First-principles data

FePdSe4 (R-3); HSE06 (remark: doubtful: it includes the strain energy of another functional's geometry); formation energy: -0.2 eV per atom
monoclinic Y3Co2Pb3 (C2/m); MACE-MPA-0 (machine-learned potential); formation energy: -0.3 eV per atom
trigonal HfZr3Se6Te2 (P3m1); HSE06+D3(BJ) (remark: doubtful: it includes the strain energy of another functional's geometry); formation energy: -1.4 eV per atom
tetragonal Co2NbGe2 (I4/mmm); PBEsol; formation energy: -0.2 eV per atom
orthorhombic scandium niobate (ScNbO4) (Cmmm); PBEsol; formation energy: -3.1 eV per atom
Mg2CoSn (P63/mmc); PET-OMat-S (machine-learned potential); formation energy: -0.1 eV per atom
rhombohedral ZnNi5 (R32); LDA (remark: doubtful: it includes the strain energy of another functional's geometry); formation energy: -0.1 eV per atom
Ag6Au2In (Immm); SOGGA (remark: doubtful: it includes the strain energy of another functional's geometry); formation energy: -0.1 eV per atom
rhombohedral Sr4Se3 (R-3m); PBEsol; formation energy: -1.7 eV per atom
tetragonal magnesium metatitanate (MgTiO3) (P4mm); PBEsol; formation energy: -2.8 eV per atom [observed: MgTiO3 (geikielite, rhombohedral, R-3): formation enthalpy = -1573 kJ/mol (298 K)]
rhombohedral barium hexafluoroiridate(IV) (BaIrF6) (R-3m); r2SCAN; formation energy: -2.7 eV per atom
triclinic ordered Zr0.5Ti0.5S3 (P-1); r2SCAN+D3(BJ); formation energy: -1.4 eV per atom
orthorhombic La4Ge2SSe (Cmmm); HSE06; formation energy: -1.7 eV per atom
CsNa2VO4 (I-42m); r2SCAN; formation energy: -2.4 eV per atom
orthorhombic MnCo2Al2Ga2 (Fmm2); PET-OMat-S (machine-learned potential); formation energy: -0.3 eV per atom
orthorhombic Hf3Ir2PdZnIn2 (Amm2); PBEsol; formation energy: -0.7 eV per atom